{"compound": "clean molybdenum (110) surface", "system": "reaction Ru(tmm)(CO)3 → Ru(tmm)(CO)3* (between the inhibitors; Ru(tmm)(CO)3 = tricarbonyl(trimethylenemethane)ruthenium) at a full inhibitor layer of ethanol (bound by EtOH → C2H5O* + ½ H2; 5.9 per nm²), less one molecule per cell,, 1.54 nm² cell, gas at 10 Pa", "method": "transition-state theory on optB88-vdW//r2SCAN+rVV10", "remark": "not checked against measurements; a lower path may exist; from a constrained structure, not a true saddle; the inhibitors move aside, over an unknown barrier; the reference layer relaxed to a lower form; the top may be a constrained point on the way into the layer; with estimated vibrations", "log10 of the net rate per site in s⁻¹ at 150 °C, ignoring competing reactions": -10.8, "log10 of the net rate per site in s⁻¹ at 250 °C, ignoring competing reactions": -9.3}
{"compound": "monoclinic HfO2(-111) hydroxylated to 2.3 OH/nm² at terminal sites and 2.3 OH/nm² at bridging sites", "system": "reaction Hf(NEtMe)4 → Hf(NEtMe)3* + NEtMe* (with further changes of bonds; Hf(NEtMe)4 = tetrakis(ethylmethylamido)hafnium), 1.31 nm² cell, gas at 10 Pa", "method": "transition-state theory on r2SCAN+rVV10", "remark": "this method missed its lab check on sticking probabilities; crowded by its periodic images; with estimated vibrations", "log10 of the prefactor of the reaction from the adsorbed state in s⁻¹ at 250 °C": 12.2, "decadic logarithm of the rate coefficient in s⁻¹ for reaction out of the adsorbed state at 250 °C": 5.3}
{"compound": "clean tungsten (110) surface", "system": "reaction MoF6 → MoF5* + F* at a full inhibitor layer of butylphosphonic acid (bound by BuPO3H2 → PC4H10O3* + ½ H2; 5.4 per nm²), 1.48 nm² cell", "method": "r2SCAN+rVV10", "remark": "not checked against measurements; from a constrained structure, not a true saddle; the inhibitors move aside, over an unknown barrier; the top may be a constrained point on the way into the layer", "ETS relative to the separated reactants [eV]": -0.64, "shift of the transition-state energy by the inhibitor, inhibited less uninhibited surface, each at its best site [eV]": 2.60}
{"compound": "bare TiN(100)", "system": "reaction [C6H5N]H* + Ru(EtCp)(NC4H4) → [C6H5N]Ru(NC4H4)* + EtCpH (Ru(EtCp)(NC4H4) = (ethylcyclopentadienyl)(pyrrolyl)ruthenium) at a full inhibitor layer of aniline (bound by aniline → C6H6N* + ½ H2; 4.5 per nm²), less one molecule per cell,, 1.78 nm² cell", "method": "optB88-vdW//r2SCAN+rVV10", "remark": "not checked against measurements; from a constrained structure, not a true saddle", "ETS relative to the separated reactants [eV]": 2.36, "energy barrier with respect to the adsorbed state [eV]": 3.13}
{"compound": "clean ruthenium (0001) surface", "system": "trihydrido(trimethylamine)aluminium adsorbed on a full inhibitor layer of butanethiol (bound by BuSH → C4H9S* + ½ H2; 5.7 per nm²), 1.57 nm² cell", "method": "transition-state theory on optB88-vdW//r2SCAN+rVV10", "remark": "not checked against measurements; with estimated vibrations", "log10(k_des/s⁻¹) for molecular desorption at 150 °C": 12.6}
{"compound": "(0001) facet of wurtzite-type ZnO bearing 5.6 bridging hydroxyl (OH) groups per square nanometer", "system": "tricarbonyl(trimethylenemethane)ruthenium adsorbed on a full inhibitor layer of (dimethylamino)trimethylsilane (bound by SiMe3(NMe2) + H* → SiC3H9* + C2H7N; 2.8 per nm²), less one molecule per cell,, 1.44 nm² cell, gas at 10 Pa", "method": "transition-state theory on r2SCAN+rVV10", "remark": "not checked against measurements; the polar slab has an unscreened field; with estimated vibrations", "log10(θ) at adsorption-desorption equilibrium for the intact molecule, 250 °C, reactions ignored": -6.2}
{"compound": "clean tantalum (110) surface", "system": "reaction Hf(NMe2)4 → C8H23HfN4* + H* (by C-H scission; Hf(NMe2)4 = tetrakis(dimethylamido)hafnium), 1.23 nm² cell, gas at 10 Pa", "method": "transition-state theory on rev-vdW-DF2//r2SCAN+rVV10", "remark": "this method missed its lab check on sticking probabilities", "Arrhenius activation energy Ea with the adsorbed state as initial state, T = 250 °C [eV]": 0.28, "decadic logarithm of the rate coefficient in s⁻¹ for reaction out of the adsorbed state at 250 °C": 9.9, "log10 of the back-reaction rate constant in s⁻¹ at 250 °C": -3.8, "log10 of the reactive sticking probability at 250 °C": 0.0}
{"compound": "methylated amorphous SiO2 (a model of SiOCH), with 2.8 Si-CH3 and 1.4 OH per nm²", "system": "reaction PhPO3H2 → C6H6O3P* + H* (by O-H scission, opening one of the surface's Si-O bonds; PhPO3H2 = phenylphosphonic acid), 1.45 nm² cell, gas at 10 Pa", "method": "transition-state theory on rev-vdW-DF2//r2SCAN+rVV10", "remark": "this method missed its lab check on sticking probabilities; a lower path may exist; one patch of a glass that a learned potential made; the product can fall back, so it assumes a further step that takes 1 s; the slab may have a lower form; with estimated vibrations", "log10 of the net rate per site in s⁻¹ at 150 °C, ignoring competing reactions": -10.1, "log10 of the net rate per site in s⁻¹ at 250 °C, ignoring competing reactions": -11.1, "log10 of the net rate per site in s⁻¹ at 350 °C, ignoring competing reactions": -11.9, "log10 of the net rate per site in s⁻¹ at 450 °C, ignoring competing reactions": -12.4}
{"compound": "Cu2O(100) with 5.6 bridging OH per nm² (a model of copper's native oxide), carrying the product of O-H* + MoO2Br2 → O-MoO2Br* + HBr", "system": "reaction MoO2Br* + H2 → MoHOBr(OH)*, 1.43 nm² cell, gas at 10 Pa", "method": "transition-state theory on r2SCAN+rVV10", "remark": "not checked against measurements; a lower path may exist; the path was followed in a higher electronic state; with estimated vibrations", "log10 of the prefactor of the reaction from the adsorbed state in s⁻¹ at 250 °C": 10.2, "decadic logarithm of the rate coefficient in s⁻¹ for reaction out of the adsorbed state at 250 °C": -3.8}
{"compound": "β-Si3N4(0001) with 6.0 OH and 6.0 NH per nm², carrying the product of O-H* + Mo(NtBu)2(NMe2)2 → O-Mo(NtBu)2(NMe2)* + HNMe2", "system": "reaction Mo(NtBu)2(NMe2)* + H2 → MoH(NtBu)2* + HNMe2, 1.50 nm² cell, gas at 10 Pa", "method": "transition-state theory on r2SCAN+rVV10", "remark": "not checked against measurements; the precursor's own reaction is doubtful; the reference surface relaxed to a lower form; the slab has a lower form", "log10 of the back-reaction rate constant in s⁻¹ at 250 °C": 0.9, "Arrhenius desorption energy E_des of the gaseous product, T = 250 °C [eV]": 0.90, "log₁₀ of the Arrhenius prefactor for desorption of the gaseous reaction product, in s⁻¹, at 250 °C": 17.6, "decadic logarithm of the rate constant for release of the gaseous product from the surface in s⁻¹ at 250 °C": 8.9, "log10 of the reactive sticking probability at 250 °C": -16.1}
{"compound": "hydroxylated h-La2O3(0001) with 10.0 OH nm⁻²", "system": "MoO2Cl2 adsorbed on a full inhibitor layer of aniline (bound by aniline + OH* → C6H6N* + H2O; 3.3 per nm²), 1.20 nm² cell, gas at 10 Pa", "method": "transition-state theory on optB88-vdW//r2SCAN+rVV10", "remark": "not checked against measurements; the slab has a lower form; the surface has many forms, and lower ones may exist; with estimated vibrations", "log10(θ) at adsorption-desorption equilibrium for the intact molecule, 400 °C, reactions ignored": -6.7}
{"compound": "a-Ta2O5 with an OH site density of 4.7 sites/nm²", "system": "reaction Ru(PhEt)(Et-chd) → RuC8H12* + C8H10* (and then C8H10 leaves to the gas; Ru(PhEt)(Et-chd) = (1-ethyl-1,4-cyclohexadiene)(ethylbenzene)ruthenium), 1.27 nm² cell, gas at 10 Pa", "method": "transition-state theory on r2SCAN+rVV10", "remark": "this method missed its lab check on sticking probabilities; a lower path may exist; crowded by its periodic images; one patch of a glass that a learned potential made; the saddle may be that of another motion; the slab has a lower form", "Arrhenius activation energy Ea with the adsorbed state as initial state, T = 250 °C [eV]": 1.73, "log10 of the prefactor of the reaction from the adsorbed state in s⁻¹ at 250 °C": 13.5, "decadic logarithm of the rate coefficient in s⁻¹ for reaction out of the adsorbed state at 250 °C": -3.2, "log10 of the back-reaction rate constant in s⁻¹ at 250 °C": 6.8, "log10 of the reactive sticking probability at 250 °C": -8.7}
{"compound": "clean copper (111) surface", "system": "reaction RuO4 → RuO4* (between the inhibitors) at a full inhibitor layer of octylphosphonic acid (bound by OctPO3H2 → PC8H18O3* + ½ H2; 5.4 per nm²), less one molecule per cell,, 1.48 nm² cell, gas at 10 Pa", "method": "transition-state theory on rev-vdW-DF2//r2SCAN+rVV10", "remark": "not checked against measurements; from a constrained structure, not a true saddle; the inhibitors move aside, over an unknown barrier; the reference layer relaxed to a lower form; the top may be a constrained point on the way into the layer; with estimated vibrations", "decadic logarithm of the rate coefficient in s⁻¹ for reaction out of the adsorbed state at 250 °C": 6.8}
{"compound": "OH-terminated wz-CoO(0001), 5.7 bridge-bonded OH per nm², a model for cobalt's native oxide", "system": "reaction [C2H5O]* + Ru(tmm)(CO)3 → [C2H5O]Ru(tmm)(CO)2* + CO (Ru(tmm)(CO)3 = tricarbonyl(trimethylenemethane)ruthenium) at a full inhibitor layer of ethanol (bound by EtOH + OH* → C2H5O* + H2O; 5.7 per nm²), less one molecule per cell,, 1.40 nm² cell, gas at 10 Pa", "method": "transition-state theory on r2SCAN+rVV10", "remark": "not checked against measurements; from a constrained structure, not a true saddle; other bonds change too; the final products' energy is unknown; with estimated vibrations", "log10 of the net rate per site in s⁻¹ at 150 °C, ignoring competing reactions": -32.5, "log10 of the net rate per site in s⁻¹ at 250 °C, ignoring competing reactions": -26.4, "log10 of the net rate per site in s⁻¹ at 350 °C, ignoring competing reactions": -22.2}
{"compound": "amorphous WO3 with 4.1 OH/nm² (model of the native oxide on W)", "system": "reaction Ru(chd)(CO)3 → Ru(chd)(CO)2* + CO (Ru(chd)(CO)3 = tricarbonyl(1,3-cyclohexadiene)ruthenium), 1.46 nm² cell, gas at 10 Pa", "method": "transition-state theory on rev-vdW-DF2//r2SCAN+rVV10", "remark": "not checked against measurements; one patch of a glass that a learned potential made", "Arrhenius desorption energy E_des of the gaseous product, T = 250 °C [eV]": 0.12, "decadic logarithm of the rate constant for release of the gaseous product from the surface in s⁻¹ at 250 °C": 12.6}
{"compound": "a-Al2O3 with an OH site density of 7.2 sites/nm²", "system": "WF6 adsorbed on a full inhibitor layer of (dimethylamino)trimethylsilane (bound by SiMe3(NMe2) + H* → SiC3H9* + C2H7N; 2.7 per nm²), 1.11 nm² cell", "method": "transition-state theory on optB88-vdW//r2SCAN+rVV10", "remark": "not checked against measurements; one patch of a glass that a learned potential made; the slab has a lower form; with estimated vibrations", "Arrhenius parameter Ea of molecular desorption at 400 °C [eV]": 0.37, "log10(k_des/s⁻¹) for molecular desorption at 250 °C": 11.8, "log10(k_des/s⁻¹) for molecular desorption at 400 °C": 12.7, "log10(k_des/s⁻¹) for molecular desorption at 550 °C": 13.2}
{"compound": "hydroxylated monoclinic ZrO2(-111), with 4.5 bridging OH per nm², carrying the product of O-H* + Mo(NtBu)2(NMe2)2 → O-Mo(NtBu)2(NMe2)* + HNMe2", "system": "reaction Mo(NtBu)2(NMe2)* + H2 → MoH(NtBu)2* + HNMe2, 1.33 nm² cell, gas at 10 Pa", "method": "transition-state theory on ωB97M-V//r2SCAN+rVV10", "remark": "not checked against measurements", "Arrhenius activation energy Ea with the adsorbed state as initial state, T = 250 °C [eV]": 1.95, "decadic logarithm of the rate coefficient in s⁻¹ for reaction out of the adsorbed state at 250 °C": -8.2, "log10 of the back-reaction rate constant in s⁻¹ at 250 °C": -5.5, "Arrhenius desorption energy E_des of the gaseous product, T = 250 °C [eV]": 0.85, "decadic logarithm of the rate constant for release of the gaseous product from the surface in s⁻¹ at 250 °C": 9.5, "log10 of the reactive sticking probability at 250 °C": -21.0}